DFT results

When Al-site Ge adjacent to a vacancy on the Al sublattice in wurtzite AlN (in its lowest form at each charge) is calculated with HSE06 (remark: not checked against measurements), the P_min (q = -2, E_F at VBM), lowest principal value of the elastic dipole tensor P_ij (P > 0 for expansion) is -7.5 eV, the elastic dipole tensor, middle principal component, q = -2, E_F at VBM, positive if the defect expands the lattice is 16.8 eV and the highest principal component of the elastic dipole tensor, P_max (charge state -2, Fermi level at the valence band maximum, positive for expansion of the host) is 17.1 eV.
We ran r2SCAN+rVV10//rev-vdW-DF2 on the reaction Ru(acac)3(g) + 9 (CH3)2NNH2(g) → Ru(s) + 9 CH3NCH2(g) + 9 HCN(g) + 6 CO(g) + 39/2 H2(g) (acac: acetylacetonate) (remark: this method missed its lab check, putting depositions too far uphill) and found that its reaction energy (electronic) is 29.43 eV, its Gibbs free energy of reaction at 200 °C and 1 bar partial pressure of each gas is 0.50 eV, its Gibbs free energy of reaction at 300 °C and 1 bar partial pressure of each gas is -4.33 eV and its Gibbs free energy of reaction at 400 °C and 1 bar partial pressure of each gas is -9.20 eV.
We ran ωB97M-V//r2SCAN+rVV10 on the reaction [C6H4N3]* + HfCp(NMe2)3 → NMe2* + [C6H4N3]Hf(C5H5)(NMe2)2 (HfCp(NMe2)3 = (cyclopentadienyl)tris(dimethylamido)hafnium) at a full inhibitor layer of benzotriazole (bound by benzotriazole + OH* → C6H4N3* + H2O; 2.1 per nm²) on a-SiO2 with an OH site density of 4.1 sites/nm² (1.45 nm² cell) (remark: not checked against measurements; one patch of a glass that a learned potential made; the slab has a lower form) and found that its E(adsorbed products) − E(separated reactants) is -1.66 eV.
When the gas-phase dissociation C2F5I → C2F5 + I (parent molecule: pentafluoroiodoethane) is calculated with ωB97M-V//ωB97X-D3(BJ) (remark: not checked against measurements), the 0 K bond dissociation energy is 2.18 eV.